First-principles data

amorphous In-Ga-Zn-O (In:Ga:Zn = 4:2:3), In atom (bonded to 5 O at 2.08 to 2.23 Å), quenched structure 2, no defects by r2SCAN with semicore states (remark: such values missed their lab check, which had only other elements; a learned potential made the glass) -> C_Q (e²qQ/h) of ¹¹⁵In 100 MHz
wurtzite BeO in P6_3mc, vacancy on O's site, charge state 0, defect concentration 1×10²⁰ cm⁻³, orientational average by PBEsol (partly with r2SCAN force constants) + T-matrix and Boltzmann transport (remark: the same calculation in r2SCAN missed its lab check; a lower structure may have been missed; this charge state may not be the stable one) -> lattice thermal conductivity κL at 200 K 409 W/(m K), lattice thermal conductivity κL at 400 K 179 W/(m K), lattice thermal conductivity κL at 600 K 117 W/(m K)
gas-phase reaction Ni(dmamp)2 → Ni(dmamp) + dmamp, dmamp: 1-dimethylamino-2-methyl-2-propoxo by r2SCAN-D4//PBE0-D3(BJ) (remark: not checked against measurements; a ground state's spin is unsure; the program warned about an electronic state) -> ΔH_diss(298 K) of the bond 433.5 kJ mol⁻¹
La- and Ta-codoped o-Hf0.5Zr0.5O2 (Pca2₁), La at 6.25% and Ta at 6.25% of the cation sublattice, (001) layer biaxially strained by 0%, one Hf14Zr14La2Ta2O64 quasirandom cell, no configurational averaging by r2SCAN+rVV10 (remark: not checked against measurements) -> average clamped static dielectric constant 24.9, ε⊥ (static, normal to the film plane, fixed strain) 26.0, ε∞ (mean) 4.93, static dielectric tensor component ε11 at fixed strain, with 1 along the long axis a 21.5, clamped static relative permittivity along b 27.3, low-frequency dielectric constant along [001], the polar axis, at constant strain 26.0
wurtzite AlN with Ca on 12.5% of the cation sites and compensating vacancies on 4.17% of the N sites, zero stress, single Al42Ca6N46 SQS, monodomain state by r2SCAN+rVV10 (remark: not checked against measurements) -> 33 component of the piezoelectric stress tensor e 1.69 C m⁻², 31 component of the piezoelectric stress tensor e -0.64 C m⁻², 15 component of the piezoelectric stress tensor e -0.41 C m⁻², clamped-film piezoelectric coefficient e31,f -1.26 C m⁻²
Al/Sc-terminated Al3Sc(111) bearing a Me-amd adlayer, 1.16 nm² cell, Me-amd: N,N'-dimethylacetamidinate by rev-vdW-DF2 -> Φ(θ = 3.4 nm⁻²) 2.27 eV, Δq_Bader per adsorbate (mean, negative for electron gain) at 3.4 nm⁻² -0.90 e
α-cristobalite SiO2 (101) with silanol number αOH = 4.9 nm⁻² (single silanols), intact adsorbed TaF5, coverage 0.61 × 10¹⁴ cm⁻² by r2SCAN on r2SCAN+rVV10 geometries -> change in the vacuum energy level from the adsorbate-free to the adsorbate-covered surface 0.28 eV
(50-51)[1-210] symmetric tilt grain boundary in hcp Ru by r²SCAN (remark: not checked against measurements) -> work of separation 5.02 J m⁻²
rutile GeO2 in P4_2/mnm, Mn at the Ge position (Mn_Ge), global-minimum configuration found for each charge state by r²SCAN (remark: the supercell may bias an open shell's anisotropy; not checked against measurements) -> strain derivative of the defect formation energy, dE_f/dε, for biaxial tension in the (001) plane, q = -1, EF at the VBM -148 meV/%, ∂E_form/∂ε for [100] uniaxial loading with free lateral relaxation, tensile strain positive, charge -1, Fermi energy at the VBM -39 meV/%
surface decomposition of AlHI* to AlH* + I* on the Al termination of θ-CuAl2(001) by rev-vdW-DF2 (remark: this method missed its lab check) -> ETS − EIS, with the adsorbed reactant as initial state 0.16 eV
one Bi atom on free-standing monolayer 1T-PtSe2 with one Pt vacancy, where it lands from above, in a periodic sheet of 47 atoms by HSE06+rVV10 on r2SCAN+rVV10 geometries -> highest occupied eigenvalue aligned to the electrostatic vacuum potential on the atom's side -5.04 eV, lowest unoccupied molecular orbital (LUMO) energy with respect to the vacuum on the atom's side of the sheet -4.37 eV
ZrHfO4 in Pc, C at the O position (C_O), polar orthorhombic phase, Hf and Zr in alternate (001) planes, charge +3, spin 1/2, on the O site with 2 Hf and 2 Zr at a mean 2.19 Å, about C1 symmetry, nucleus: Hf with 7 O at 2.03 to 2.25 Å, 3.2 Å from the atom with the most spin by r2SCAN on HSE06 geometries -> N↑ − N↓ in the atom's Voronoi cell 0.012 electrons
TiI4(a) → TiI3(a) + I(a) on Ti5Si3(0001)-Si/Ti by optB88-vdW//rev-vdW-DF2 (remark: this method puts whole depositions too far uphill; its magnetic state may differ from rev-vdW-DF2's; the program warned about an electronic state) -> ΔE of reaction with adsorbates at infinite separation -2.14 eV
the (10-14) twin boundary in WC-type TaN by GGA-PBEsol (remark: not checked against measurements; a lower structure may exist) -> grain boundary formation energy 2.438 J m⁻²
zinc-blende GeSi, Ca at the Ge position (Ca_Ge) by HSE (remark: a further charge may be stable) -> highest stable charge q 0.00 e, lowest stable charge state q -2 e
V3B2 in P4/mbm, cell and coordinates from the r²SCAN meta-GGA by HSE06 + Boltzmann transport with a constant relaxation time (remark: the same calculation in r2SCAN missed its lab check on Hall coefficients for a constant mean free path) -> normal Hall coefficient at 295 K (low field along a, negative for n-type conduction) 1.87 ×10⁻¹⁰ m³/C, ordinary Hall resistivity per unit field ρH/B at 295 K for weak B along c (negative for electron-like conduction) 4.58 ×10⁻¹⁰ m³/C, low-field ordinary Hall constant at 295 K, averaged over field directions (positive if hole-like) 2.77 ×10⁻¹⁰ m³/C
Au5Ba in P6/mmm, cell and coordinates from the r²SCAN meta-GGA by r2SCAN + Boltzmann transport with a constant mean free path (remark: not checked against measurements) -> transverse orbital magnetoresistance Δρ/ρ at Bλ = 100 T nm (averaged over three axes) 3.3 %, transverse orbital magnetoresistance Δρ/ρ at Bλ = 1000 T nm (averaged over three axes) 67 %, longitudinal Lorentz-force magnetoresistance Δρ/ρ0 (three-axis mean, B × mean free path = 100 T nm) 1.7 %, longitudinal Lorentz-force magnetoresistance Δρ/ρ0 (three-axis mean, B × mean free path = 1000 T nm) 27 %
gas-phase reaction Hf(NEt2)4 + NH3 → Hf(NH2)(NEt2)3 + HNEt2 by transition-state theory on ωB97M(2)//PBE0-D3(BJ) (remark: not checked against measurements; the barrier from the reactants' complex may be much higher) -> base-10 logarithm of the per-molecule reaction rate in s⁻¹ at 200 °C and p(co-reactant) = 100 Pa -0.7, base-10 logarithm of the per-molecule reaction rate in s⁻¹ at 300 °C and p(co-reactant) = 100 Pa -0.2, base-10 logarithm of the per-molecule reaction rate in s⁻¹ at 400 °C and p(co-reactant) = 100 Pa 0.1
Al(Me-amd) adsorbed on Al-terminated RuAl(100), Me-amd: N,N'-dimethylacetamidinate by RPBE//rev-vdW-DF2 (remark: the same calculation in rev-vdW-DF2 missed its lab check) -> E_f (vs. Al(s), CH4(g), NH3(g), H2(g)) 5.15 eV
the reaction Rh(MeCp)(chd)* + O* → Rh(cyclo[CH2CHCHCHCHCH])(MeCp)* + OH* on Rh(211), chd: 1,3-cyclohexadiene by harmonic transition-state theory on r2SCAN+rVV10//rev-vdW-DF2 (remark: the same calculation in rev-vdW-DF2 missed its lab check on barriers; the slab's lower magnetic state isn't used) -> log10 of the site-normalized forward rate constant in s⁻¹ at unit coverages, 200 °C 0.3, log10 of the site-normalized forward rate constant in s⁻¹ at unit coverages, 300 °C 2.6, log10 of the site-normalized forward rate constant in s⁻¹ at unit coverages, 400 °C 4.2
P substituting for Ni at the Σ3 (111)[1-10] symmetric tilt grain boundary in CsCl-type NiAl, 3.52 solute atoms per nm² by r²SCAN -> smallest distance between an phosphorus atom and any nickel atom 2.14 angstrom, smallest distance between an phosphorus atom and any aluminum atom 2.42 angstrom, Bader charge qB of the P impurity -1.79 e, extra boundary-normal displacement of the grains compared with the clean boundary (positive = expansion) 0.12 angstrom
gas-phase dissociation TiEt → Ti + C2H5 by ωB97M-V//ωB97X-D3(BJ) (remark: not checked against measurements; a ground state's spin is unsure) -> bond dissociation energy (BDE) at 0 K 1.81 eV
bond scission in CH3I* yielding CH3* + I* on Si-terminated TiSi(210) (axes chosen so that b < c < a) by rev-vdW-DF2 (remark: this method missed its lab check) -> ETS − EIS, with the adsorbed reactant as initial state 0.72 eV, saddle-point energy with respect to the gaseous reactant -0.21 eV
HCl-mediated Si–O bond scission in the SiO2 model cluster Si(OH)2F-OSiH3 in water, microsolvated by 3 additional H2O, c(preassociated etchant) = 1 mol/L, direct path without an adduct by DLPNO-CCSD(T)/CBS//B3LYP-D4 plus ωB97M-V/SMD solvation (remark: this method missed its lab check) -> G_rel of the reactant complex (RC) at 25 °C, with the infinitely separated reactants set to zero 15.6 kJ mol⁻¹, G(TS) − G(separated reactants) for Si–Cl bond making, Si–O bond breaking and 2 H transfers at 25 °C 86.4 kJ mol⁻¹, ΔG(separated reactants → product complex) at 25 °C 56.5 kJ mol⁻¹